Task: estimate the r²SCAN + transition-state theory with r²SCAN vibrations result for the Si atom adsorbed on the Si termination of MnP-type PdSi(100) (ideal cut) (remark: this method missed its lab check on pure metals' adatoms; a lower path may exist; another, rearranged cut of this plane is lower; this ideal face wouldn't be stable in equilibrium).
Answer: base-10 logarithm of the defect diffusion coefficient (cm²/s) across [010] at 300 °C -7.3

Task: estimate the optB88-vdW//rev-vdW-DF2 result for Hf(HI)(NH)I3(ads) on HfN(100) with Hf/N termination (remark: the same calculation in rev-vdW-DF2 missed its lab check; the program warned about an electronic state; some starts fell apart, so it may be short-lived).
Answer: formation energy taking Hf(s), HI(g), NH3(g) and H2(g) as the reference states -9.95 eV

Q: What does DFT-r2SCAN give for a Zn atom (bonded to 4 O; 3.87 Å from the defect) at an O vacancy (charge 0; the missing O was bonded to 1 Ga and 3 Zn; nearest metals Ga at 1.6 Å, Zn at 1.8 Å, Zn at 1.8 Å, Zn at 3.1 Å and Ga at 3.4 Å) in a-InGaZnO4 (cooling rate 3 K/ps) (remark: such values missed their lab check; a learned potential made the glass)?
A: The electric quadrupole interaction constant C_Q(⁶⁷Zn) is 10.6 MHz and the EFG asymmetry parameter η is 0.71.

Q: What does harmonic transition-state theory on r²SCAN+rVV10//rev-vdW-DF2 give for the reaction cyclo[C(CH3)N(CH3)SiN(CH3)]* → SiN(C(CH3)(NCH3))(CH3)* on Ir(111) (remark: the same calculation in rev-vdW-DF2 missed its lab check on barriers)?
A: The log10 of the rate constant of the forward reaction in s⁻¹ at 200 °C is 5.9, the log10 of the rate constant of the forward reaction in s⁻¹ at 300 °C is 7.1, the log10 of the rate constant of the forward reaction in s⁻¹ at 400 °C is 8.0 and the decadic logarithm of the backward rate coefficient in s⁻¹ at 300 °C is 4.7.

Task: estimate the DFT-HSE06 result for Mg on the Ga site (MgGa) in wurtzite gallium mononitride (charge 0, spin 1/2, about C1 symmetry, nucleus: Ga with 4 N at 1.91 to 1.96 Å, 1.91 Å from the atom with the most spin, mean of 2 alike, the lower in isotropic coupling's size of 2 such) (remark: may not be the lowest state of this charge; the cell is far too small for this state; the isotropic part lacks core polarization).
Answer: gallium-69 contact hyperfine constant -29.1 MHz and anisotropic part (A∥ − a_iso)/2 of the ⁶⁹Ga hyperfine interaction -0.66 MHz

Task: estimate the ωB97M-V//ωB97X-D3(BJ) result for the gas-phase dissociation CF3CH2OH⁻ (in loosely held pieces) → CF2CH2OH + F⁻ (parent molecule: 2,2,2-trifluoroethanol) (remark: not checked against measurements; the ion is at best metastable).
Answer: ΔE_diss(0 K) 1.81 eV

Q: What does r²SCAN molecular dynamics give for one impact of a neutral 25 eV Cl atom on clean Cu(111) surface (incident along the normal, on a line that passes 0.71 Å from Cu at the top and 1.90 Å from Cu at the top, slab at 0 K, depths below the host's highest atom, negative above it) (remark: one trajectory, not a mean)?
A: The E_k(slab) after 37 fs is 14.02 eV, the E_k(slab) after 48.5 fs is 14.96 eV, the E_k(slab) after 70.6 fs is 10.13 eV, the E_k(slab) after 94.6 fs is 8.03 eV, the E_k(slab) after 107.4 fs is 6.95 eV and the E_k(slab) after 134.7 fs is 5.59 eV.

Task: estimate the one-shot HSE06 on r²SCAN+rVV10 orbitals and geometries result for anatase TiO2 (001) (bulk I41/amd, free-standing slab, 6 cation layers) (2×2 cell, with 2 × (O added as a peroxide) on each face per 57 Å² cell) (remark: this method missed its lab check; the k-mesh can miss a band edge).
Answer: ionization energy (IE) from the bulk VBM to the mean vacuum level of the two faces 8.54 eV

Task: estimate the B2GP-PLYP-D3(BJ)//ωB97X-D3(BJ) result for the gas-phase dissociative electron attachment e⁻ + CF2=CFCH=CH2 → CH2CHCCF2⁻ + F (parent molecule: 1,1,2-trifluoro-1,3-butadiene) (remark: not checked against measurements).
Answer: thermochemical threshold at 0 K 3.05 eV

Q: What does DFT-r2SCAN give for an O atom (bonded to 3 In at 2.01 to 2.09 Å) in amorphous In-Zn-O with In:Zn = 5:1 (defect-free, quenched sample 1) (remark: such values missed their lab check; a learned potential made the glass)?
A: The ¹⁷O quadrupole coupling constant (C_Q) is 6.15 MHz and the EFG asymmetry parameter η is 0.59.

Task: estimate the LAK on r²SCAN geometries result for an In atom (bonded to 5 O and 1 H; to 5 O without the defect; 1.89 Å from the defect) at an O vacancy holding two H (charge 0; as two H on metals; the missing O was bonded to 3 In and 1 Zn; nearest metals In at 2.0 Å, In at 2.5 Å, Zn at 2.5 Å, In at 2.7 Å and In at 2.8 Å) in amorphous In-Ga-Zn oxide (In:Ga:Zn = 5:1:3) (remark: such values missed their lab check, which had only other elements; a learned potential made the glass; includes a lasting rearrangement of the glass).
Answer: ¹¹⁵In quadrupole coupling C_Q (eQV_zz/h) 190 MHz

Q: What does LC-ωPBE-D3(BJ)/SMD//B3LYP-D4 give for the aqueous cleavage of the Ge-H bond of GeH(GeH3)2-H (a cluster model of germanium) by OH⁻ (4 further explicit waters, etchant at 1 mol/L, an alternative to the lowest path found, direct path with no adduct) (remark: this method missed its lab check; ωB97M-V's barriers for Ge and SiGe are far above those from measured etch rates)?
A: The effective activation Gibbs energy at 25 °C (maximum rise above the lowest preceding minimum, reactants included) is 136.4 kJ/mol.

Q: What does DFT-HSE06 give for Ni on Mo's site in free-standing monolayer 2H-MoSe2 (remark: such sites, shapes and spins missed their lab check)?
A: The shortest Ni–Se interatomic distance at charge -2 is 2.30 Å and the Bader charge of the Ni atom in charge state -2 is 0.38 e.

Task: estimate the r²SCAN + Boltzmann transport with a constant mean free path result for Au2HfAl (Fm-3m) (r2SCAN structure) (remark: not checked against measurements; the lattice has imaginary phonons at 295 K in one or more functionals).
Answer: transverse orbital magnetoresistance ratio averaged over three axes for field times mean free path of 100 T nm 0.48 %, transverse orbital magnetoresistance ratio averaged over three axes for field times mean free path of 1000 T nm 7.4 %, longitudinal orbital MR ratio [ρ(B) − ρ(0)]/ρ(0) at Bℓ = 100 T nm, three-axis mean 0.31 % and longitudinal orbital MR ratio [ρ(B) − ρ(0)]/ρ(0) at Bℓ = 1000 T nm, three-axis mean 5.9 %

Task: estimate the DFT-r2SCAN result for interstitial O at the asymmetric 35.4° grain boundary (1 -4 1)/(-11 -4 5) (Σ27) in bcc Mo (site ranked 83 of 87 from the most stable by a learned potential, 0.79 solute atoms per nm²) (remark: it moved off that site as it relaxed).
Answer: min. O-Mo interatomic distance, d_min 1.94 Å, Bader-analysis charge state of the oxygen solute (negative = electrons gained) -1.27 e and O solute Voronoi volume 10.9 Å3

Q: What does B2GP-PLYP-D3(BJ)//ωB97X-D3(BJ) give for gaseous SnBr (name: tin monobromide) (remark: not checked against measurements)?
A: The vertical IE is 7.10 eV, the adiabatic ionization potential is 7.05 eV, the VEA is 1.21 eV, the EA_adiab is 1.36 eV and the VDE of the anion is 1.44 eV.

Task: estimate the r²SCAN+rVV10 result for Cu_4 cluster on the clean AlN(10-10) surface (lowest form found, unreacted with the surface) (remark: this method missed its lab check; the flat form isn't level).
Answer: E_b = [n E_adatom/slab − E_cluster/slab − (n − 1) E_slab]/n 0.62 eV, detachment energy of one atom to an isolated adatom 0.75 eV, formation energy per atom with respect to bulk metal 1.02 eV, E_b/n relative to isolated gas-phase atoms (positive = bound) 3.12 eV and energy required to break up into separate 2- and 2-atom clusters on the surface 0.87 eV

Q: What does r²SCAN on HSE06 geometries give for a native O interstitial (O_i) in sapphire (aluminum(III) oxide) (charge -1, spin 1/2, about C2 symmetry, nucleus: Al with 6 O at 1.82 to 2.02 Å, 3.95 Å from the atom with the most spin, mean of 2 alike) (remark: this charge is never the stable one)?
A: The ²⁷Al C_Q is -8.48 MHz and the integrated spin magnetization in the atom's Voronoi volume is 0.003 electrons.

Task: estimate the DD-r²SCAN result for interstitial H neighboring a native O interstitial (H_i–O_i) in hafnium(IV) oxide (Pca21) (in its lowest form at each charge) (remark: not checked against measurements).
Answer: algebraically smallest eigenvalue of P_ij, the elastic dipole tensor, in the +1 charge state with E_F at the valence-band edge (positive if the crystal expands) 3.6 eV, elastic dipole P_mid (intermediate eigenvalue, positive for outward expansion of the crystal), charge +1, E_F = VBM 10.6 eV and largest principal value of the elastic dipole tensor in charge state +1 with the Fermi level at the VBM (positive for lattice expansion) 20.3 eV

Q: What does a collision-limit estimate on PBE0-D3(BJ) give for the gas-phase reaction Cu(iPr-fmd)2 → Cu(iPr-fmd) + iPr-fmd (iPr-fmd: N,N'-diisopropylformamidinato) (remark: not checked against measurements)?
A: The upper limit of log10 k∞ (k∞ in s⁻¹) at 200 °C is -8.8, the upper limit of log10 k∞ (k∞ in s⁻¹) at 300 °C is -3.5 and the upper limit of log10 k∞ (k∞ in s⁻¹) at 400 °C is 0.1.

Q: What does r²SCAN+rVV10 give for one Fe atom on free-standing monolayer GaSe with one Se vacancy in the upper face (where it lands from below) (remark: this method missed its lab check)?
A: The signed height from the midplane of the layer, positive above is -2.33 Å.

Q: What does B2GP-PLYP-D3(BJ)//ωB97X-D3(BJ) give for the gas-phase dissociative electron attachment e⁻ + TiCpBr3 → TiCpBr2⁻ + Br (remark: not checked against measurements)?
A: The thermochemical threshold at 0 K is 1.81 eV.

Task: estimate the LC-ωPBE-D3(BJ)/SMD//B3LYP-D4 result for the Si-N cleavage reaction in silicon nitride wet etching by aqueous OH⁻ (model cluster SiF3-NHSiH3) (3 further explicit waters, etchant at 1 mol/L, associative path) (remark: this method missed its lab check; the change with temperature is unreliable; ωB97M-V's Si-N barriers are far below those from measured etch rates).
Answer: per-bond log10 TST rate (rate in s⁻¹) for 1 M etchant at T = 80 °C 4.2

Q: What does DFT-r2SCAN give for polar orthorhombic (Pca21) HfO2 with Si on 3.12% of the cation sites (stress-free, one quasi-random Hf31SiO64 cell, uniform polarization reversal with the polar and spacer layers swapping roles) (remark: not checked against measurements; another path to the same state is lower)?
A: The switching barrier E_b is 39.9 meV per formula unit.

Q: What does r²SCAN+rVV10 give for the reaction ZnBr* + F* + SiBr4(g) → ZnBr2* + SiFBr3(g) at a top Zn atom (originally bonded to 4 F and 1 O) on fluorinated (10-10) facet of wurtzite-phase ZnO carrying 11.9 F per square nanometre (1.34 nm² cell) (remark: not checked against measurements; a state may be metastable; the surface is metastable, as it has a lower form)?
A: The ΔE_rxn for the ligand-uptake step is -1.08 eV.

Task: estimate the LC-ωPBE result for an Ga3≡N• dangling bond near the Al2O3/Al0.25Ga0.75N(0001) interface (1.0 Å into the Al0.25Ga0.75N from interface 2, the N face, (000-1), of Al0.25Ga0.75N against Al2O3, total charge 0, reaction: N• + H2 → N-H + H) (remark: one path at one site in one model; not checked against measurements).
Answer: initial-state energy relative to the isolated neutral dangling bond and gas-phase H2 0.58 eV, energy of the reaction-path end point relative to the neutral dangling bond and H2 at infinite separation -0.07 eV and energy of the separated products relative to the separated reactants -0.37 eV

Q: What does HISS give for O interstitial near the SiO2/Si3N4 interface (1.9 Å into the amorphous SiO2 from interface 1, bonded to 2 Si at charge +2, bonded to 2 Si at charge -2) (remark: one site in one model; includes a wider rearrangement of the stack; the defect moves or rebonds away from this site; the same calculation in HSE06 missed its lab check)?
A: The defect level (0/-2) above E_V of a-Si3N4 is 2.94 eV.

Task: estimate the harmonic transition-state theory on RPBE//rev-vdW-DF2 result for the formation of CCC* and adsorbed atomic carbon from CCCC* on Ru/Si-terminated RuSi(110) (structure type CsCl) (remark: the surface itself rearranges).
Answer: log10 of the rate constant of the forward reaction in s⁻¹ at 200 °C -4.4, log10 of the rate constant of the forward reaction in s⁻¹ at 300 °C -1.3, log10 of the rate constant of the forward reaction in s⁻¹ at 400 °C 0.9 and log10 of the site-normalized backward rate constant in s⁻¹ at unit coverages, 300 °C 1.5

Task: estimate the scalar-relativistic Hartree-Fock result for an isolated neutral As–Kr atom pair (lowest electronic state found, relative to the separate atoms) (remark: not checked against measurements).
Answer: interaction potential at an internuclear distance of 0.3 Å 7710.7 eV, interaction potential at an internuclear distance of 0.35 Å 5176.6 eV, interaction potential at an internuclear distance of 0.4 Å 3629.6 eV, interaction potential at an internuclear distance of 0.45 Å 2586.2 eV, interaction potential at an internuclear distance of 0.5 Å 1897.0 eV and interaction potential at an internuclear distance of 0.6 Å 1085.2 eV

Task: estimate the rev-vdW-DF2 result for the step Al(CH3)* + H* ⟶ CH4* + Al* on the mixed Al/Rh-terminated RhAl(110) slab.
Answer: Al-C bond length in the transition state (breaking bond) 2.15 Å, C-H bond length in the transition state (forming bond) 1.44 Å, absolute value of the transition-state imaginary frequency, frozen slab 1325 cm-1, Q_ads^TS (Bader, net) 1.06 e and zero-point energy correction to the forward activation energy -0.01 eV

Q: What does DFT-r2SCAN give for Hf on the Ti site (HfTi) in C54 titanium disilicide (Fddd) (remark: not checked against measurements)?
A: The relaxation volume is 6.5 Å3, the rate of change of formation energy with (001) in-plane biaxial tensile strain is -97 meV/% and the dE_f/dε (uniaxial stress ∥ [100], tensile ε > 0) is -49 meV/%.

Q: What does r²SCAN-D4/SMD//B3LYP-D4 with no outer waters give for the formation of [Fe(C2H4NO2)(H2O)4]²⁺ and 2 H2O from [Fe(H2O)6]³⁺ and C2H4NO2⁻ in aqueous solution (ligand, in any protonation state: acetohydroxamate) (remark: the same calculation in ωB97M-V/SMD missed its lab check; the method's mean absolute error on like measurements is 8.8 log units)?
A: The log K for binding at 25 °C is 32.9.